DFT results

Formula  Symmetry  System  Functional  Lowest zone-center optical phonon frequency (negative if imaginary) [1/cm]
Li2GeMoN4  I-4  +2% biaxial strain in the (001) plane, other dimensions held  HSE  246.8
TiWTaC3  R3  -  PET-OMAD-S (machine-learned potential)  164.9